First-principles data

1. BAs [No. 216], slip by 1/2[110] on the (001) plane, slip between atomic layers separated by 1.20 Å: PBEsol on r2SCAN geometries (remark: not checked against measurements) unstable stacking fault energy (relaxed only along the normal) 4635 mJ/m²
2. CdTe [No. 216], slip by 1/6[11-2] on the (111) plane, glide set, 3% tensile strain normal to the slip plane, including the work done against the constant normal stress: LDA on r2SCAN geometries (remark: not checked against measurements) unstable stacking fault energy (relaxed only along the normal) 529 mJ/m², fault energy after the whole slip (relaxed only along the normal) 14.1 mJ/m²
3. SiC [F-43m], slip by 1/6[11-2] on (111), in the glide set, under 2% tensile biaxial strain in the plane: LDA on r2SCAN geometries (remark: not checked against measurements) unstable stacking fault energy (relaxed only along the normal) 2714 mJ/m², fault energy after the whole slip (relaxed only along the normal) 21.3 mJ/m²
4. IrAl [No. 221], slip by 1/2[11-1] on the (112) plane: r2SCAN meta-GGA (remark: not checked against measurements; the energy rises all the way to the end) unstable stacking fault energy (relaxed only along the normal) 1685 mJ/m², fraction of the slip at the energy's maximum (relaxed only along the normal) 1
5. TaAl3 [No. 139], shear displacement by [1-10] across the (112) plane, slip between atomic layers separated by 2.29 Å: PBEsol on r2SCAN geometries (remark: not checked against measurements) unstable stacking fault energy (relaxed only along the normal) 1083 mJ/m²
6. BeSe [F-43m], slip by 1/2[1-10] on (111), in the shuffle set: r2SCAN meta-GGA (remark: not checked against measurements) unstable stacking fault energy (relaxed only along the normal) 1443 mJ/m², fraction of the slip at the energy's maximum (relaxed only along the normal) 0.5, greatest restoring stress (relaxed only along the normal) 13.07 GPa
7. NiSi2 [No. 225], shear displacement by [100] across the (001) plane, interlayer gap 1.31 Å at the cut, equibiaxial tensile strain of 2% within the slip plane: r2SCAN meta-GGA (remark: not checked against measurements) unstable stacking fault energy (relaxed only along the normal) 1667 mJ/m², fraction of the slip at the energy's maximum (relaxed only along the normal) 0.38, greatest restoring stress (relaxed only along the normal) 16.91 GPa
8. Os [No. 194], slip by 1/3[-12-10] on the (10-10) plane, ε_∥ = +2% (biaxial, in-plane, tension positive): RPBE on r2SCAN geometries (remark: not checked against measurements; the true top may lie between two points) unstable stacking fault energy (also relaxed sideways) 1431 mJ/m²
9. InAs [No. 186], slip by 1/3[-1-123] on the (11-22) plane, slip between atomic layers separated by 1.38 Å: HSE06 on r2SCAN geometries (remark: not checked against measurements; the cell has little or no gap) unstable stacking fault energy (relaxed only along the normal) 1424 mJ/m²
10. CdSe [No. 186], slip by 1/3[-12-10] on the (10-10) plane, slip between atomic layers separated by 2.51 Å: LDA on r2SCAN geometries (remark: not checked against measurements) unstable stacking fault energy (also relaxed sideways) 507 mJ/m²
11. GaSb [No. 216], slip by 1/2[1-10] on the (111) plane, on the shuffle plane, electron density n_e = 2×10²⁰ /cm³ (free carriers): HSE06 on r2SCAN geometries (remark: not checked against measurements; the cell has little or no gap) unstable stacking fault energy (relaxed only along the normal) 1030 mJ/m²
12. CdS [No. 186], slip by 1/3[-1-123] on the (11-22) plane, slip between atomic layers separated by 1.34 Å: LDA on r2SCAN geometries (remark: not checked against measurements) unstable stacking fault energy (also relaxed sideways) 997 mJ/m²
13. InP [No. 186], slip by 1/3[-12-10] on the (10-10) plane, slip between atomic layers separated by 2.41 Å: PBEsol on r2SCAN geometries (remark: not checked against measurements) unstable stacking fault energy (relaxed only along the normal) 913 mJ/m²
14. RhAl [No. 221], shear displacement by [001] across the (110) plane, ε_∥ = +2% (biaxial, in-plane, tension positive): RPBE on r2SCAN geometries (remark: not checked against measurements; the true top may lie between two points) unstable stacking fault energy (also relaxed sideways) 774 mJ/m²
15. NiSi [No. 62], shear displacement by [100] across the (010) plane, 1.67 Å gap between the atomic planes sheared past each other, unit cell with b < a < c: LDA on r2SCAN geometries (remark: not checked against measurements) unstable stacking fault energy (relaxed only along the normal) 1871 mJ/m²
16. AlN [P63mc], slip by 1/3[1-100] on (0001), in the glide set, with 2×10²⁰ free holes per cm³: r2SCAN meta-GGA (remark: not checked against measurements) unstable stacking fault energy (relaxed only along the normal) 2387 mJ/m², fraction of the slip at the energy's maximum (relaxed only along the normal) 0.5, greatest restoring stress (relaxed only along the normal) 41.17 GPa, fault energy after the whole slip (relaxed only along the normal) 208 mJ/m²
17. BN [No. 216], slip by 1/2[1-10] on the (111) plane, shuffle set, 2% biaxial tensile strain in the slip plane: HSE06 on r2SCAN geometries (remark: not checked against measurements) unstable stacking fault energy (also relaxed sideways) 7299 mJ/m²
18. Zr [No. 194], slip by 1/3[-12-10] on the (10-10) plane, ε_⊥ = +3% (tension positive), energies as enthalpies at the resulting constant normal stress: RPBE on r2SCAN geometries (remark: not checked against measurements) unstable stacking fault energy (relaxed only along the normal) 160 mJ/m²
19. BeO [No. 186], slip by 1/3[1-100] on the (0001) plane, glide set, 2% biaxial compressive strain in the slip plane: PBEsol on r2SCAN geometries (remark: not checked against measurements) unstable stacking fault energy (relaxed only along the normal) 1970 mJ/m², fault energy after the whole slip (relaxed only along the normal) 50.3 mJ/m²
20. Ti [No. 194], slip by 1/3[1-100] on the (0001) plane, ε_⊥ = +3% (tension positive), energies as enthalpies at the resulting constant normal stress: r2SCAN meta-GGA (remark: not checked against measurements; a lower, probably false magnetic state was set aside; this method probably overstates the magnetism; the true top may lie between two points) unstable stacking fault energy (relaxed only along the normal) 441 mJ/m², fraction of the slip at the energy's maximum (relaxed only along the normal) 0.65, fault energy after the whole slip (relaxed only along the normal) 295 mJ/m²
21. MoC [No. 187], slip by 1/3[11-20] on the (0001) plane: r2SCAN meta-GGA (remark: not checked against measurements) unstable stacking fault energy (relaxed only along the normal) 3768 mJ/m², fraction of the slip at the energy's maximum (relaxed only along the normal) 0.5, greatest restoring stress (relaxed only along the normal) 46.62 GPa
22. GaN [No. 186], slip by 1/3[2-1-10] on the (0001) plane, shuffle-type slip plane: LDA on r2SCAN geometries (remark: not checked against measurements) unstable stacking fault energy (also relaxed sideways) 2382 mJ/m²
23. Ag [No. 225], slip by 1/2[1-10] on the (110) plane: r2SCAN meta-GGA (remark: not checked against measurements) unstable stacking fault energy (relaxed only along the normal) 418 mJ/m², fraction of the slip at the energy's maximum (relaxed only along the normal) 0.5, greatest restoring stress (relaxed only along the normal) 4.67 GPa
24. CaF2 [Fm-3m], slip by 1/2[1-10] on (110), between atomic planes 1.92 Å apart: LDA on r2SCAN geometries (remark: not checked against measurements) unstable stacking fault energy (relaxed only along the normal) 1581 mJ/m²
25. ZnS [No. 216], slip by 1/6[11-2] on the (111) plane, glide set, n = 2×10²⁰ cm⁻³: LDA on r2SCAN geometries (remark: not checked against measurements) unstable stacking fault energy (relaxed only along the normal) 881 mJ/m², fault energy after the whole slip (relaxed only along the normal) 18.1 mJ/m²
26. ZnSe [No. 216], slip by 1/2[1-10] on the (111) plane, shuffle set, free-hole concentration of 2×10²⁰ cm⁻³: r2SCAN meta-GGA (remark: not checked against measurements) unstable stacking fault energy (also relaxed sideways) 753 mJ/m², fraction of the slip at the energy's maximum (also relaxed sideways) 0.5
27. Si [Fd-3m], slip by 1/2[1-10] on (111), in the shuffle set, under 2% tensile biaxial strain in the plane: PBEsol on r2SCAN geometries (remark: not checked against measurements) unstable stacking fault energy (relaxed only along the normal) 1521 mJ/m²
28. AlAs [No. 216], slip by 1/2[1-10] on the (111) plane, shuffle plane, 3% tension along the slip-plane normal, work done against that constant stress included: PBEsol on r2SCAN geometries (remark: not checked against measurements) unstable stacking fault energy (relaxed only along the normal) 1038 mJ/m²
29. Re [P63/mmc], slip by 1/3[1-100] on (0001): RPBE on r2SCAN geometries (remark: not checked against measurements) unstable stacking fault energy (relaxed only along the normal) 660 mJ/m², fault energy after the whole slip (relaxed only along the normal) 200 mJ/m²
30. Ru [No. 194], slip by 1/3[1-100] on the (0001) plane, ε_∥ = +2% (biaxial, in-plane, tension positive): LDA on r2SCAN geometries (remark: not checked against measurements) unstable stacking fault energy (relaxed only along the normal) 1102 mJ/m², fault energy after the whole slip (relaxed only along the normal) 754 mJ/m²
31. ZrC [No. 225], slip by 1/2[1-10] on the (111) plane: LDA on r2SCAN geometries (remark: not checked against measurements) unstable stacking fault energy (relaxed only along the normal) 3565 mJ/m²
32. Ge [No. 227], slip by 1/2[1-10] on the (111) plane, shuffle set, 2% biaxial tensile strain in the slip plane: HSE06 on r2SCAN geometries (remark: not checked against measurements) unstable stacking fault energy (relaxed only along the normal) 1621 mJ/m²